Calculations on the (010) surface plane of Zr2RhAu6 intermetallic (space group C2/m) (t_film = 3.8 Å) with r²SCAN+SOC (remark: doubtful: it includes the strain energy of another functional's geometry) yield an E_surf of 1.47 J m-2. Calculations on the (010) surface plane of Zn3Mg2SSe4 (space group Cm) (t_film = 6.0 Å) with DFT (r2SCAN) yield an E_surf of 0.52 J m-2. Calculations on the (11-20) surface of Co3Zn (space group P-6m2) (7.5 Å film) with DFT (PBEsol) yield an E_surf of 2.40 J m-2. Calculations on the (010) surface plane of barium molybdenum oxide Ba3MoO6 (space group C2/m) (t_film = 6.0 Å) with BEEF-vdW (remark: doubtful: it includes the strain energy of another functional's geometry) yield an E_surf of 0.54 J m-2. Calculations on the (100) surface of Pb2AuI7 (space group P-1) (4.3 Å film) with PBEsol+D3(BJ) (remark: doubtful: it includes the strain energy of another functional's geometry) yield an E_surf of 0.28 J m-2. With hybrid DFT (HSE06), we obtain for the (110) surface of IrNiSi (space group F-43m) (3.8 Å film) (remark: doubtful: it includes the strain energy of another functional's geometry) an E_surf of 2.34 J m-2. Calculations on the (11-20) surface of MgAuP (space group P3m1) (10.3 Å film) with MACE-MPA-0 (machine-learned potential) yield an E_surf of 0.57 J m-2. With MACE-MPA-0 (machine-learned potential), we obtain for the (110) surface plane of niobium chromium ruthenium nitride Nb2CrRuN2 (space group P4mm) (t_film = 6.4 Å) an E_surf of 1.70 J m-2. Calculations on the (100) surface plane of gold gallium tin antimonide Au4GaSnSb2 (space group I4/mmm) (t_film = 5.6 Å) with DFT (r2SCAN) yield an E_surf of 0.47 J m-2. With DFT (PBEsol), we obtain for the (110) surface plane of half-Heusler CuMgSb (t_film = 8.7 Å) an E_surf of 0.85 J m-2. With mBEEF, we obtain for the (110) surface plane of L21 AlNi2V (t_film = 10.1 Å) (remark: doubtful: it includes the strain energy of another functional's geometry) an E_surf of 2.15 J m-2. Calculations on the (010) surface plane of cesium potassium carbide CsKC2 (space group Pnma) (t_film = 5.9 Å) with DFT (r2SCAN) yield an E_surf of 0.25 J m-2. Calculations on the (10-11) surface of Co2Cu2Al (space group R-3m) (6.6 Å film) with HSEsol (remark: doubtful: it includes the strain energy of another functional's geometry) yield an E_surf of 0.20 J m-2. Calculations on the (11-20) surface of HgZn2Te3 (space group P3m1) (6.6 Å film) with PET-OMat-S (machine-learned potential) yield an E_surf of 0.18 J m-2. Calculations on the (010) surface plane of Sc3As2S (space group Immm) (t_film = 10.7 Å) with hybrid DFT (HSE06) (remark: doubtful: it includes the strain energy of another functional's geometry) yield an E_surf of 0.65 J m-2. Calculations on the (100) surface of Sn2HgBi2 (space group P-1) (13.2 Å film) with hybrid DFT (HSE06) (remark: doubtful: it includes the strain energy of another functional's geometry) yield an E_surf of 0.34 J m-2. With vdW-DF3-opt1, we obtain for the (10-10) surface plane of AuNiBi2 intermetallic (space group P-3m1) (t_film = 3.8 Å) (remark: doubtful: it includes the strain energy of another functional's geometry) an E_surf of 0.59 J m-2. Calculations on the (101) surface plane of Fe5Co3Pt2 intermetallic (space group P4/mmm) (t_film = 10.8 Å) with HISS (remark: doubtful: it includes the strain energy of another functional's geometry) yield an E_surf of 2.24 J m-2. Calculations on the (110) surface of MnFe3Ni2 (space group P4mm) (4.0 Å film) with HSE12s (remark: doubtful: it includes the strain energy of another functional's geometry) yield an E_surf of 1.59 J m-2. With DFT (LDA), we obtain for the (100) surface plane of In5N2P2Sb (space group I-4m2) (t_film = 7.8 Å) (remark: doubtful: it includes the strain energy of another functional's geometry) an E_surf of 0.64 J m-2. With DFT (LDA), we obtain for the (001) surface plane of hafnium tin oxide HfSnO4 (space group P2/c) (t_film = 10.5 Å) (remark: doubtful: it includes the strain energy of another functional's geometry) an E_surf of 1.80 J m-2. With PET-OMat-S (machine-learned potential), we obtain for the (110) surface plane of TaVRuAl intermetallic (space group F-43m) (t_film = 6.6 Å) an E_surf of 2.17 J m-2. Calculations on the (110) surface plane of BaCuBi intermetallic (space group I41md) (t_film = 6.6 Å) with hybrid DFT (HSE06) (remark: doubtful: it includes the strain energy of another functional's geometry) yield an E_surf of 0.48 J m-2. Calculations on the (100) surface of CdHg2SeTe2 (space group Cmc21) (6.7 Å film) with DFT (PBEsol) yield an E_surf of 0.17 J m-2. Calculations on the (110) surface of ReSeTe (space group F-43m) (9.0 Å film) with DFT (LDA) (remark: doubtful: it includes the strain energy of another functional's geometry) yield an E_surf of 1.27 J m-2. With DFT (PBEsol), we obtain for the (010) surface plane of Sc3AsSe2 (space group C2/m) (t_film = 11.5 Å) an E_surf of 1.28 J m-2. With DFT (PBEsol), we obtain for the (10-10) surface plane of delafossite AlAgO2 (space group R-3m) (t_film = 5.8 Å) an E_surf of 2.41 J m-2. With vdW-DF3-opt1, we obtain for the (001) surface plane of titanium vanadium carbide Ti2V3C4 (space group C2/m) (t_film = 6.3 Å) (remark: doubtful: it includes the strain energy of another functional's geometry) an E_surf of 2.55 J m-2. With SOGGA, we obtain for the (001) surface plane of zirconium nickel germanide ZrNi2Ge3 (space group I4/mmm) (t_film = 11.9 Å) (remark: doubtful: it includes the strain energy of another functional's geometry) an E_surf of 1.45 J m-2. With DFT (LDA), we obtain for the (010) surface plane of In3P2As (space group Cc) (t_film = 12.6 Å) (remark: doubtful: it includes the strain energy of another functional's geometry) an E_surf of 0.71 J m-2. With DFT (PBEsol), we obtain for the (100) surface plane of Co4Pd3 intermetallic (space group Immm) (t_film = 3.9 Å) an E_surf of 2.28 J m-2. Calculations on the (010) surface plane of HfTiNi2 intermetallic (space group P21/m) (t_film = 5.9 Å) with DFT (r2SCAN) yield an E_surf of 2.33 J m-2.